bare AlN(10-10), Ta atom (bonded to 5 Cl, and to 2 N of the surface) of intact adsorbed TaCl5, coverage 1.08 per nm² / HSE06 ΔSCF on r2SCAN+rVV10 geometries (remark: not checked against measurements; partly dissociated, with a bond stretched by over 18%; at best metastable, as a reacted form is lower; less sure, as electrons probably drifted into a level that the hole pulls down; less sure for a transition metal in a compound) / Ta 4f7/2 chemical shift referenced to the tantalum atom bonded to 5 Cl in the free TaCl5 molecule -2.43 eV
bare θ-TaN(0001), ending in Ta, surface Ta atom (bonded to 3 N, and to C of the adsorbate; level with the adsorbate-free surface's top heavy atom) beside reacted HCOOH (split into CH2O (on Ta) and O (on Ta)), coverage 1.12 per nm² / r2SCAN ΔSCF on r2SCAN+rVV10 geometries (remark: its lab check passed, but had no case like this; the surface is metastable, as it has a lower form; other products may be lower) / XPS chemical shift of Ta 4f7/2 from the substrate component -1.06 eV / initial-state contribution to the Ta 4f7/2 core-level shift relative to the substrate peak -0.67 eV / Ta 4f7/2 XPS shift due to final-state effects, measured from the substrate's own peak -0.39 eV
β-Si3N4(0001) surface with 6.0 OH and 6.0 NH groups per nm², Ta atom (in C10H31N5Ta, which has no bond to the surface; bonded to 5 N) of reacted Ta(NMe2)5 (turned into C10H31N5Ta (with H from the slab, with no bond to the surface)), adsorbed at a surface density of 0.67 × 10¹⁴ per cm² / HSE06 ΔSCF on r2SCAN+rVV10 geometries (remark: not checked against measurements; the surface is metastable, as it has a lower form; other products may be lower; less sure for a transition metal in a compound) / Ta 4f7/2 core-level shift vs. Ta bonded to 5 N in gas-phase pentakis(dimethylamido)tantalum 1.61 eV